transition-state theory on r²SCAN+rVV10 predicts that the reaction O-H* + HfCl4 → O-HfCl3* + HCl on hexagonal La₂O₃(0001) surface with a hydroxyl density of 10.0 OH/nm² (cell footprint 1.20 nm², gas pressure set to 10 Pa) (remark: this method missed its lab check on sticking probabilities; a higher saddle may lie on the way; includes a rearrangement of the surface; other bonds change too; the saddle may be that of another motion; the slab has a lower form; the surface has many forms, and lower ones may exist) has a log10 of the pre-exponential factor for the reaction from the adsorbed state in s⁻¹ at 250 °C of 14.7 and a common logarithm of the forward reaction rate coefficient (per second, from the adsorbed state) at 250 °C of 1.2.
transition-state theory on r²SCAN+rVV10 gives the reaction LaCp3 → C15H14La* + H* (by C-H scission, on the surface's metal atoms; LaCp3 = tris(cyclopentadienyl)lanthanum) at a full inhibitor layer of butanethiol (bound by BuSH → C4H9S* + ½ H2; 5.6 per nm²), less one molecule per cell, on bare TiN(100) surface (cell footprint 1.78 nm², gas pressure set to 10 Pa) (remark: not checked against measurements; from a constrained structure, not a true saddle; the inhibitors move aside, over an unknown barrier; the reference layer relaxed to a lower form; with estimated vibrations) a log10 of the pre-exponential factor for the reaction from the adsorbed state in s⁻¹ at 250 °C of 13.1 and a common logarithm of the forward reaction rate coefficient (per second, from the adsorbed state) at 250 °C of -20.4.
transition-state theory on r²SCAN+rVV10 gives the reaction HfCp(OMe)3 → Hf(C5H5)(OMe)2* + OMe* (HfCp(OMe)3 = (cyclopentadienyl)trimethoxohafnium) at a full inhibitor layer of butanethiol (bound by BuSH → C4H9S* + ½ H2; 6.1 per nm²) on clean Cu(111) (cell footprint 1.48 nm², gas pressure set to 10 Pa) (remark: not checked against measurements; a surface atom is drawn up, over an unknown barrier; from a constrained structure, not a true saddle; with estimated vibrations) a log10 of the pre-exponential factor for the reaction from the adsorbed state in s⁻¹ at 250 °C of 10.5 and a common logarithm of the forward reaction rate coefficient (per second, from the adsorbed state) at 250 °C of -28.9.
transition-state theory on r²SCAN+rVV10 gives the reaction MoCl5 → MoCl4* + Cl* at a full inhibitor layer of butanethiol (bound by BuSH → C4H9S* + ½ H2; 6.1 per nm²) on bare W(110) (1.48 nm² cell, gas at 10 Pa) (remark: not checked against measurements; each molecule is taken to wait as the bound ion; from a constrained structure, not a true saddle; the adsorbed precursor is ionized, so this holds only at about one per cell; the inhibitors move aside, over an unknown barrier; the top may be a constrained point on the way into the layer; with estimated vibrations) a log10 of the pre-exponential factor for the reaction from the adsorbed state in s⁻¹ at 400 °C of 12.2 and a common logarithm of the forward reaction rate coefficient (per second, from the adsorbed state) at 400 °C of -13.4.
transition-state theory on r²SCAN+rVV10 predicts that the reaction [C2H5S2]* + Ru(tmm)(CO)3 → [C2H5S2]Ru(tmm)(CO)2* + CO (Ru(tmm)(CO)3 = tricarbonyl(trimethylenemethane)ruthenium) at a full inhibitor layer of 1,2-ethanedithiol (bound by ethanedithiol → C2H5S2* + ½ H2; 3.2 per nm²) on clean Ru(0001) (cell footprint 1.57 nm², gas pressure set to 10 Pa) (remark: not checked against measurements; from a constrained structure, not a true saddle; the top may be a constrained point on the way into the layer; with estimated vibrations) has a log10 of the pre-exponential factor for the reaction from the adsorbed state in s⁻¹ at 250 °C of 12.1 and a common logarithm of the forward reaction rate coefficient (per second, from the adsorbed state) at 250 °C of -0.9.
transition-state theory on r²SCAN+rVV10 gives the reaction O-H* + Mo(NtBu)2(NMe2)2 → O-Mo(NtBu)(NHtBu)(NMe2)2* (Mo(NtBu)2(NMe2)2 = bis(tert-butylimido)bis(dimethylamido)molybdenum) on amorphous HfO₂ with 6.7 OH/nm² (cell footprint 2.39 nm², gas pressure set to 10 Pa) (remark: this method missed its lab check on sticking probabilities; one patch of a glass that a learned potential made; with estimated vibrations) a log10 of the pre-exponential factor for the reaction from the adsorbed state in s⁻¹ at 250 °C of 12.9 and a common logarithm of the forward reaction rate coefficient (per second, from the adsorbed state) at 250 °C of 10.5.
transition-state theory on r²SCAN+rVV10 predicts that the reaction O-H* + HfCl4 → O-HfCl3* + HCl at a full inhibitor layer of benzoic acid (bound by PhCOOH + OH* → C7H5O2* + H2O; 3.4 per nm²) on amorphous SiO₂ with 4.1 OH/nm² (cell footprint 1.45 nm², gas pressure set to 10 Pa) (remark: not checked against measurements; one patch of a glass that a learned potential made; the slab has a lower form; with estimated vibrations) has a log10 of the pre-exponential factor for the reaction from the adsorbed state in s⁻¹ at 250 °C of 13.1 and a common logarithm of the forward reaction rate coefficient (per second, from the adsorbed state) at 250 °C of -5.4.
transition-state theory on r²SCAN+rVV10 gives the reaction Ru(tmm)(CO)3 → Ru(tmm)(CO)2* + CO (Ru(tmm)(CO)3 = tricarbonyl(trimethylenemethane)ruthenium) at a full inhibitor layer of 3-hexyne (bound by hexyne + H* → C6H11*; 2.8 per nm²) on wurtzite CoO(0001) with 5.7 bridging OH per nm² (a model of cobalt's native oxide) (1.40 nm² cell, gas at 10 Pa) (remark: not checked against measurements; from a constrained structure, not a true saddle; with estimated vibrations) a log10 of the pre-exponential factor for the reaction from the adsorbed state in s⁻¹ at 250 °C of 13.0 and a common logarithm of the forward reaction rate coefficient (per second, from the adsorbed state) at 250 °C of -28.2.